Computed values

ZnBeSi2N4 in Pc, temperature: 300, grain: 20
functional: HSE06
maximum directional lattice thermal conductivity κ_lat at T = 300 K (BTE with HSE06 force constants): 41.53 W m⁻¹ K⁻¹
average isotopically pure lattice thermal conductivity at 300 K (BTE, HSE06): 38.92 W m⁻¹ K⁻¹
HSE06-BTE ratio of four-phonon to total scattering for heat-conducting modes at T = 300 K: 1.7 %
phonon mean-free-path at a normalised accumulated thermal conductivity of 0.5 at 300 K (Peierls–Boltzmann equation, HSE06): 262.8 nm
HSE06 lattice thermal conductivity in the a direction at 300 K from the phonon BTE: 41.18 W m⁻¹ K⁻¹
κL along b at 300 K (BTE, HSE06): 37.08 W m⁻¹ K⁻¹

Sc2MgO in R-3m
functional: r²SCAN+rVV10
mean atomic volume: 17.1 Å3/atom

monoclinic ZnCd2Hg2Te5 (101) surface in C2, No. 5
functional: r²SCAN+rVV10
surface energy σ: 0.34 J/m²

cubic InPr3O in Pm-3m, No. 221
functional: r²SCAN+rVV10
density: 7.37 g/cm³
energy relative to the most stable decomposition products: -89 meV per atom
density of states at the Fermi level: 0.45 per eV per atom

orthorhombic CdSr2SbP in Cmc2_1, No. 36
functional: G0W0 from r²SCAN
G0W0 Fermi surface complexity factor for holes: 1.5
mh* (G0W0, lightest direction): 0.24 m_e
one-shot GW effective mass of holes in the heaviest direction: 2.00 m_e
assured Fermi surface complexity factor for holes from G0W0: 1.5
assured valence-band density of states effective mass in the G0W0 approximation: 0.71 m_e

CeO in Fm-3m
functional: r2SCAN
mean atomic volume: 15.7 Å3/atom

hexagonal Ti2SiN in P6_3/mmc, No. 194
functional: r2SCAN
net magnetization: 0.00 μB per atom

monoclinic Sn3In2S7 (101) surface in P2_1/m, No. 11
functional: r²SCAN+rVV10
surface energy σ: 0.39 J/m²

orthorhombic ZrLu2O5 in Cmcm, No. 63
functional: Boltzmann equation in r²SCAN
fractional contribution of intermode tunnelling to κph at T = 300 K from the phonon Boltzmann equation in r2SCAN: 2.36 %
ratio of maximum to minimum directional lattice thermal conductivity at 300 K from the Boltzmann transport equation with the r2SCAN functional: 1.60
κ_lat along the lowest-conductivity axis (T = 300 K, r²SCAN): 8.70 W m⁻¹ K⁻¹
average frequency-normalised phonon linewidth at 300 K (Boltzmann transport, r2SCAN): 1.69 %
average lattice thermal conductivity at 300 K from the Boltzmann transport equation with r2SCAN: 11.79 W m⁻¹ K⁻¹

tetragonal Sc2BC2 in I4/mmm, No. 139
functional: r2SCAN
net magnetization: 0.00 μB per atom

olivine-type Ca2GeS4
functional: r²SCAN+rVV10, harmonic
RMS displacement of Ge along one axis at 298 K (r2SCAN+rVV10): 0.0983 angstrom

Ca9Mg4Ni in P63/mmc
functional: r2SCAN
hyperbolic window width ΔE: 0.00 eV
chroma: 5
CIELAB lightness: 89.4
CIELAB a*: 0.00
CIE b*: 5
smallest eigenvalue of the plasma frequency tensor: 2.50 eV

tetragonal VSCl in I-4m2, No. 119
functional: r2SCAN
density: 3.24 g/cm³
energy relative to the most stable decomposition products: 17 meV per atom
atomisation energy per atom: 4.38 eV/atom

orthorhombic SnS (tin(II) sulfide) in Pnma, No. 62
functional: HSE06+D3
calculated band gap: 0.93 eV
experimental value: band gap 1.08 eV (orthorhombic)

SrBi3O6 in R-3, (10-11) surface
functional: r2SCAN
surface energy σ: 0.32 J/m²

cubic NiTiSb (100) surface in F-43m, No. 216
functional: r2SCAN
surface energy σ: 1.37 J/m²

tetragonal Ag3Zr2 (110) surface in P4/nmm, No. 129
functional: r2SCAN
work function φ: 4.22 eV

monoclinic La2O2(SO4) (lanthanum oxysulfate) in C2/c, No. 15
functional: r2SCAN
K0: 111 GPa

rhombohedral W2Ta5 (10-14) surface in R-3m, No. 166
functional: r2SCAN
work function φ: 4.09 eV

K3SbTe3 in P213
functional: r2SCAN
shear modulus of elasticity: 7 GPa
Young's modulus: 17 GPa

rhombohedral MoMg3O6 in R-3, No. 148
functional: r²SCAN+rVV10
density: 4.11 g/cm³
energy relative to the most stable decomposition products: 51 meV per atom
atomisation energy per atom: 5.52 eV/atom

tetragonal TiSiO4 (titanium orthosilicate) in I4_1/amd, No. 141
functional: HSE06
calculated smallest direct band-gap energy Eg,dir: 4.52 eV
density: 4.04 g/cm³
energy relative to the most stable decomposition products: 162 meV per atom

trigonal SnAlV4 in P3m1, No. 156
functional: r2SCAN
Fermi velocity (RMS average): 2.67 10⁵ m/s
plasma frequency ωp along a: 3.06 eV
plasma frequency along the b axis: 3.06 eV
c-axis plasma frequency: 2.15 eV

orthorhombic Ca2K3Cl7 in Cmc2_1, No. 36
functional: r2SCAN
K0: 23 GPa

Mo3B in Cmcm, (021) surface
functional: r2SCAN
work function φ: 4.57 eV

tetragonal La2BaO2 in I4/mmm, No. 139
functional: r2SCAN
mean atomic volume: 34.3 Å3/atom

LiNb2O5 in P1
functional: r2SCAN
density: 4.89 g/cm³
energy relative to the most stable decomposition products: 59 meV per atom
atomisation energy per atom: 6.32 eV/atom

monoclinic InAg6Li3 in P2_1/m, No. 11
functional: r²SCAN, from the Fermi surface
average plasma frequency ωp: 5.30 eV

monoclinic TiNaKO3 in C2/c, No. 15
functional: r²SCAN+rVV10
net magnetization: 0.00 μB per atom

orthorhombic Ti2CaBaO6 in Pmm2, No. 25
functional: r2SCAN
K0: 113 GPa

MnFeGa2 in I4/mmm, (112) surface
functional: r²SCAN+rVV10
work function φ: 4.65 eV

rhombohedral ZnInGaO4 (indium gallium zinc oxide) in R3m, No. 160
functional: HSEsol
mean atomic volume: 11.4 Å3/atom